Crystal; Space group; Case; Method; Result
CrSnAsO6; P42nm, No. 102; -; r2SCAN+U; surface V_O formation energy 2.13 eV
GaSn2Bi; R3m; -; r2SCAN+rVV10; average volume per atom 33.3 A^3/atom
Bi2AsS2; C2/m, No. 12; -; r2SCAN+D4; magnetic moment 0.00 μ_B/atom
CaPd3Si2; Imma; -; DFT (r2SCAN); average volume per atom 16.7 A^3/atom
NbZn3Ga3(10-14) surface; R-3m, No. 166; -; DFT (r2SCAN); E_surf 1.34 J m⁻²
Sr2PdZn; R3m, No. 160; -; r2SCAN+rVV10; "modulus of rigidity (G) 10 GPa; Young's modulus 28 GPa"
Zr2Fe3Si; Cmcm, No. 63; -; DFT (r2SCAN); "calculated density 7.11 g/cm^3; crystal binding energy relative to isolated atoms 5.44 eV/atom; DOS(EF) 0.701 per eV per atom"
Li12BiFe4O3(HPO4)3(PO4)4(OH); P1; -; r2SCAN+U; "calculated density 3.42 g/cm^3; signed distance to the hull of all other phases (positive above) 102 meV/atom"
N3SO2F; Cc; -; r2SCAN+rVV10; "calculated density 2.18 g/cm^3; signed distance to the hull of all other phases (positive above) 343 meV/atom; crystal binding energy relative to isolated atoms 3.94 eV/atom"
LaNi4B(11-22) surface; P6/mmm, No. 191; no spin; r2SCAN+rVV10; work function φ 3.61 eV
K2ZrGe2O7; C2/c, No. 15; -; hybrid DFT (HSE06); "calculated smallest direct gap 5.97 eV; calculated E_gap with SO coupling 5.94 eV"
InSiSe3; P-31m, No. 162; -; the study of doping limits (r2SCAN+rVV10, against HSE06's band edges); n-type pinning energy below the CBM -0.446 eV
SrWN3; C2/c, No. 15; -; DFT (r2SCAN); ΔHf -0.76 eV/atom
BaMnO4; Pnma, No. 62; -; DFT (r2SCAN); "elongation of the equilibrium crystal habit 1.047; flatness of the equilibrium crystal habit 1.02; Wulff area fraction of the main facet family 37 %; average surface energy of the equilibrium crystal shape 0.37 J m⁻²; formation energy ΔEf for a 5 nm crystallite -2.162 eV/atom; equilibrium crystal shape (ECS) sphericity Ψ 0.92"
C2H4N4; Cc, No. 9; -; DFT (r2SCAN); "calculated density 1.36 g/cm^3; signed distance to the hull of all other phases (positive above) 258 meV/atom; crystal binding energy relative to isolated atoms 4.31 eV/atom"
Sc5AsS4; C2/m; -; r2SCAN+rVV10; calculated electronic band gap 0.00 eV